Calculated properties

DFT (r2SCAN) predicts that N_i in zinc monoxide (defect charge +1, spin magnetic moment 2 μB) (remark: rough, as an atom is too loosely held to be harmonic) has a radial force constant of the shortest N–O pair of 54.5 eV/Å² and a N–Zn bond-stretching force constant (2 nearest Zn neighbours) of 3.7 eV/Å².